Computed values

Compound & Symmetry & Functional & Remark & Formation energy [eV/atom] \\
\hline
ordered HgSe$_{0.5}$Te$_{0.5}$ & Pmn2$_1$ & HSE06 & doubtful: it includes the strain energy of another functional's geometry & -0.28 \\